DFT results

## alpha-aluminum(III) oxide, carbon replacing aluminum, charge +2, spin 1/2, about C1 symmetry, nucleus: Al with 6 O at 1.85 to 1.97 Å, 3.36 Å from the atom with the most spin
HSE06 results
²⁷Al quadrupolar coupling constant: 1.98 MHz
η: 0.57
N↑ − N↓ in the atom's Voronoi cell: 0.000 electrons
s-orbital spin population in the atom's PAW sphere: -0.001 electrons
integrated p spin density inside the atomic PAW sphere: -0.001 electrons

## wet-etch step in which aqueous HF2⁻ breaks the Si-O bond of the SiGe oxide model SiF3-OGe(OH)3, 3 further explicit waters, etchant at 1 mol/L, associative path
ωB97M-V/SMD//B3LYP-D4 results
remark: this method missed its lab check
gas-phase electronic contribution to the activation free energy at 25 °C: -58.1 kJ mol⁻¹
implicit solvation contribution to the free energy barrier at 25 °C: 86.7 kJ mol⁻¹
ΔZPE‡ at 25 °C: -1.2 kJ mol⁻¹
thermal enthalpy term in the activation free energy at 25 °C: 0.5 kJ mol⁻¹
−TΔS‡ at 25 °C: -4.0 kJ mol⁻¹

## bare, unpassivated (100) TiN, C atom (bonded to 3 H and Al, and to Ti of the surface; one of 2 alike) of intact adsorbed AlMe3, coverage 0.86 per nm²
PBEsol ΔSCF on r2SCAN+rVV10 geometries results
remark: its lab check passed, but had no case like this; the hole is probably overscreened in this small cell
C 1s core-level binding energy relative to E_F (calibrated against one experimental peak): 284.38 eV

## SiCl4 adsorbed on hydroxylated β-Ga2O3(010), with 5.8 terminal OH and 5.8 bridging OH per nm², coverage 0.73 per nm², intact
HSE06-D3//r2SCAN+rVV10 results
remark: not checked against measurements; at best metastable, as a reacted form is lower in r2SCAN+rVV10; a bond of the surface opens
E_slab+ads − E_slab − E_ads,free: -1.32 eV

## pristine rutile TiO2(110) after adsorption of 5.2 HBr/nm², 1.15 nm² cell
r2SCAN+rVV10 results
remark: sensitive to the slab's thickness
shift of the vacuum level from the unmodified surface, relative to the potential deep in the slab: 0.19 eV

## gas-phase reaction SiCl(CH3)3 + cyclo[OSiH2OSiH2OSiH2OSiH2] → Si(CH3)3(OSiH2OSiH2OSiH2OSiH2Cl), second reactant: a molecular model of a siloxane ring of four Si; surface modeled: silica
ωB97X-D3(BJ) results
first reactant's reacting Si–Cl bond length: 2.08 Å
Mayer bond order of the reacting Si-Cl bond in the first reactant: 1.09
atomic charge of Si in the first reactant from Hirshfeld population analysis: 0.39 e
length of the silicon–oxygen bond that reacts in the second reactant: 1.63 Å
Mayer bond order of the reacting Si-O bond in the second reactant: 1.12
reaction-site Si charge in the second reactant from Hirshfeld population analysis: 0.5 e

## GaCl(PH3) + Cl channel of gas-phase GaCl2(PH3) dissociation
r2SCAN-D4//ωB97X-D3(BJ) results
remark: not checked against measurements
BDE at 0 K: 2.60 eV

## gaseous BeBr, name: beryllium monobromide
r2SCAN-D4//ωB97X-D3(BJ) results
remark: not checked against measurements
IE_v: 8.71 eV
IE_ad: 8.62 eV
EA_vert: 0.91 eV
electron affinity E(optimized neutral) − E(optimized anion): 1.04 eV
anion vertical electron detachment energy (VEDE): 1.23 eV

## N dangling bond (backed by two Si and one Ga) near the interface of Si3N4 on the polar faces of GaN, 1.1 Å into the amorphous Si3N4 from interface 1, the Ga face, (0001), of GaN against Si3N4, total charge 0, reaction: N• + H2 → N-H + H
HISS results
remark: one path at one site in one model; the released atom ends up bonded, not free; an end point may not be fully relaxed; the path dips below its end; the products have a lower arrangement; not checked against measurements
reaction energy: -1.06 eV

## gas-phase reaction Rh(hfac)(CO)2 → Rh(CO)2 + hfac, hfac: hexafluoroacetylacetonate
ωB97M(2)//PBE0-D3(BJ) results
remark: not checked against measurements
ΔH_r(T = 298 K): 453.6 kJ mol⁻¹

## diamond cubic elemental silicon in Fd-3m, defect pair of a substitutional gold impurity and a substitutional carbon impurity, charge 0, Cs but nearly C3v symmetry, local vibrational mode: the highest of 2
HSE06 at r2SCAN's lattice results
harmonic vibrational frequency (64-site supercell, single k-point): 673 1/cm

## InGaZnO4 in the amorphous state, nearest metal to an H on metal at an O vacancy holding one H (charge -1; with two electrons trapped on metals)
r²SCAN results
remark: such values missed their lab check; a learned potential made the glass; most sites may ionize in a larger cell; some sites include a lasting rearrangement of the glass; most sites are probably less stable than at charge +1
mean absolute ⁷¹Ga NQCC (C_Q) across 18 sites where that atom is Ga: 21.2 MHz
minimum absolute ⁷¹Ga quadrupolar coupling constant C_Q among 18 sites where that atom is Ga: 7.9 MHz
maximum absolute ⁷¹Ga quadrupolar coupling constant C_Q among 18 sites where that atom is Ga: 34.1 MHz
1σ width of the distribution of ⁷¹Ga quadrupolar coupling magnitudes C_Q over 18 sites where that atom is gallium: 7.2 MHz
size of the quadrupole coupling C_Q of ⁷¹Ga (mean over the 11 sites where it's bonded to 3 O and 1 H): 20.4 MHz
size of the quadrupole coupling C_Q of ⁷¹Ga (mean over the 6 sites where it's bonded to 4 O and 1 H): 23.2 MHz

## an isolated pair of neutral K and Sb atoms, lowest electronic state found, spin-unrestricted
scalar-relativistic r2SCAN results
⟨S**2⟩ at r = 1.2 Å: 0.00
⟨S**2⟩ at r = 1.3 Å: 0.00
⟨S**2⟩ at r = 1.4 Å: 0.00
⟨S**2⟩ at r = 1.5 Å: 0.00
⟨S**2⟩ at r = 1.6 Å: 0.00
⟨S**2⟩ at r = 1.8 Å: 0.00

## bare TiSi2(001) in the C54 phase, MoO2Cl2 adsorbed on a full inhibitor layer of 3-hexyne (bound by hexyne → C6H9* + H*; 2.6 per nm²), less one molecule per cell,, 1.57 nm² cell
optB88-vdW//r2SCAN+rVV10 results
remark: not checked against measurements; its electronic state is in doubt; the slab has a lower form
molecular adsorption energy, E(surface + molecule) − E(surface) − E(molecule): -4.50 eV

## an O vacancy in amorphous In-Ga-Zn oxide (In:Ga:Zn = 5:1:3), 168-atom sample no. 3
r²SCAN results
remark: a learned potential made the glass; not checked against measurements; the RPA puts such levels lower in energy
+2/0 transition level depth below the conduction band edge, from the global-minimum site of each charge state: -0.82 eV

## thermal ALD of CoAl on Al/Co-terminated CoAl(110) from Co(acac)2, then AlH3(N(CH3)3), doses: 10 Pa for 2 s then 100 Pa for 10 s, with 5 s purges, acac: acetylacetonate
a mean-field microkinetic model on optB88-vdW//rev-vdW-DF2 (worse than guessing on published processes) results
remark: this model missed its lab check; the model has no sink for the precursor's carbon, so any that stays limits growth; the cycles deposit an excess of the co-reactant's metal, off the film's composition, with solid C favoured; the co-reactant alone keeps depositing its own metal
net areal density of Al atoms added per cycle at 400 °C: 1.1e+07 atoms/nm²
net areal density of Co atoms added per cycle at 400 °C: 0.70 atoms/nm²

## *AlHI → *AlI + *H on Al3Ti(110) (Al-terminated)
r2SCAN+rVV10//rev-vdW-DF2 results
remark: the same calculation in rev-vdW-DF2 missed its lab check
activation barrier relative to the adsorbed reactant: 0.41 eV

## amorphous Al2O3 sandwiched between TiN(001) electrodes with 5.2 additional O atoms/nm², Al atom (bonded to 1 H at 1.68 Å and 3 O at 1.74 to 1.80 Å; bonded to the added H; 2.8 Å into the amorphous Al2O3 from the electrode's outer plane) at H on O's site (1.8 Å into the amorphous Al2O3 from the electrode's outer plane) in a stack
LAK ΔSCF on r2SCAN geometries results
remark: atoms' shifts narrowly missed their lab check; one small model of the interface; the stack has a lower, rebuilt form; the shift's zero is unsure by a few tenths of an eV; the frozen core made Al's shifts 12% off in test molecules
ΔBE(Al 2p) vs. the defect-free a-Al2O3 average at 3–5.5 Å from the metal: -0.11 eV

## ZrSi (zirconium monosilicide) in Cmcm, vacant zirconium site
PBEsol + transition-state theory with r2SCAN vibrations results
remark: the same calculation in r2SCAN missed its lab check on diffusion in compounds; a lower path may exist
lg D of the migrating defect in the [010] direction (b axis), D in cm² s⁻¹, 300 °C: -41.6

## MgNiGe in Pnma, r2SCAN structure, axes b < a < c
HSE06 results
ρ₀λ product along a (constant mean free path approximation): 20.6 ×10⁻¹⁶ Ω m²
(ρ₀λ)_b, constant mean free path: 10.4 ×10⁻¹⁶ Ω m²
(ρ₀λ)_c, constant mean free path: 15.1 ×10⁻¹⁶ Ω m²
resistivity × mean free path (constant MFP, based on direction-averaged conductivity): 14.2 ×10⁻¹⁶ Ω m²

## isolated neutral Li–Cr diatomic system, lowest electronic state found, spin-unrestricted
scalar-relativistic r2SCAN results
excess of α over β electrons at an interatomic distance of 2.2 Å: 5

## bare rutile SnO2(110), ordered monolayer of the thiol C8H18S (R-SH → RS* + H*, R = octyl, H* on a surface anion), 4.66 molecules per nm², 2 per cell
optB88-vdW on rev-vdW-DF2 geometries results
remark: this kind of calculation missed its lab check; sensitive to the slab's thickness; such changes were mostly too negative; the slab's gap closes, so charge may pass between its sides
surface-dipole contribution to the work function change on coating (vacuum-level step, no band bending): -2.63 eV

## (0001) surface of GaN, hydrogen-terminated away from the reaction site, reaction GaCH3(g) + NH2* → NH(GaH(CH3))* (insertion in a surface bond) at a surface Ga atom, H on three top atoms in four, a neighbouring Ga bears H, 1.05 nm² cell
r2SCAN+rVV10 results
remark: not checked against measurements; the surface rearranged as it relaxed
E_ads before reaction (negative = bound): -3.10 eV
overall reaction energy, from the separated reactants to the product: -2.24 eV

## MnP-type NiSi in Pnma, Cr on Ni's site
PBEsol results
remark: not checked against measurements
Ω_rel: 3.0 Å³
site-projected magnetic moment at the solute, μ_solute: 0.2 μ_B
defect-induced magnetic moment change ΔM: 0.2 μ_B
formation energy sensitivity to equibiaxial tensile strain in the (001) plane, ∂E_form/∂ε: 28 meV/%
∂E_form/∂ε for [100] uniaxial loading with free lateral relaxation, tensile strain positive: -38 meV/%